DFT (r2SCAN) predicts that tetragonal Cd2Mg2CsAs3 (space group P-4m2, #115) has a harmonic average of the effective mass of holes over crystal directions of 0.443 m₀, a polycrystalline shear modulus in the Voigt-Reuss-Hill approximation of 18.68 GPa, a modulus of elasticity (Hill average) of 46.52 GPa, an elastic stiffness constant C11 of 79.57 GPa and an elastic stiffness constant C12 of 14.00 GPa. DFT (PBEsol) predicts that orthorhombic ordered Cd0.75Hg0.25Se0.25S0.75 (space group Ima2, #46) has a harmonic average of the effective mass of holes over crystal directions of 0.131 m₀ and an energy difference ΔE with respect to the Amm2 ordered configuration of 2.875 meV atom⁻¹. DFT (r2SCAN) gives cubic FePb2H6 (space group Fm-3m, #225) (remark: doubtful) a harmonic average of the effective mass of holes over crystal directions of 4.319 m₀. DFT (PBEsol) predicts that tetragonal PtFeHf2Sb2 (space group I-42d, #122) (+2.4% biaxial strain in the (001) plane) has a harmonic average of the effective mass of holes over crystal directions of 0.392 m₀, an E(ε) − E(0) of 18.84 meV atom⁻¹ and a mean in-plane stress (negative in compression) of 6.235 GPa. MGGAC predicts that Al3GaSe6 (space group Cm) (+3% biaxial strain in the (001) plane, other dimensions held) has a harmonic average of the effective mass of holes over crystal directions of 0.818 m₀. r2SCAN+D4 predicts that rhombohedral Al7PAs2Sb4 (space group R3m, #160) (at 4 GPa) has a harmonic average of the effective mass of holes over crystal directions of 0.303 m₀. TASK predicts that monoclinic ordered Al0.5Ga0.5S (space group Cm, #8) (on the lattice of AlGaSe2) has a harmonic average of the effective mass of holes over crystal directions of 1.210 m₀. WC predicts that O3-CrLiO2 (remark: not the ground state; doubtful) has a harmonic average of the effective mass of holes over crystal directions of 3.596 m₀. DFT (r2SCAN) predicts that rhombohedral CdPb4S4Se (space group R3m, #160) has a harmonic average of the effective mass of holes over crystal directions of 0.248 m₀. DFT (PBEsol) predicts that β-TiAl2O5 (space group Cmcm, #63) (+2.4% biaxial strain in the (001) plane, other dimensions held) has a harmonic average of the effective mass of holes over crystal directions of 0.983 m₀, an E(ε) − E(0) of 15.96 meV atom⁻¹ and a mean in-plane stress (negative in compression) of 10.32 GPa. WC gives Al2Te3 (space group I41md) a harmonic average of the effective mass of holes over crystal directions of 0.419 m₀. TASK predicts that tetragonal MgNa2SiS4 (space group I-42m, #121) has a harmonic average of the effective mass of holes over crystal directions of 1.023 m₀. TPSS predicts that orthorhombic HfSe2 (space group Pca21, #29) has a harmonic average of the effective mass of holes over crystal directions of 0.275 m₀. DFT (PBEsol) gives orthorhombic ordered In0.125Ga0.625Al0.25P0.25As0.75 (space group Fmm2, #42) (-4.5% biaxial strain in the (001) plane, other dimensions held) a harmonic average of the effective mass of holes over crystal directions of 0.179 m₀, an E(ε) − E(0) of 52.72 meV atom⁻¹ and a mean in-plane stress (negative in compression) of -8.992 GPa. DFT (PBEsol) gives rhombohedral TaNi2YO6 (space group R3, #146) (remark: doubtful) a harmonic average of the effective mass of holes over crystal directions of 3.382 m₀. DFT (r2SCAN) predicts that monoclinic Al2GaSc3N6 (space group Cm, #8) (+0.8% uniaxial strain along [001]) has a harmonic average of the effective mass of holes over crystal directions of 0.636 m₀, an E(ε) − E(0) of 0.565 meV atom⁻¹ and a stress along the uniaxial loading direction (positive for tension) of 2.068 GPa.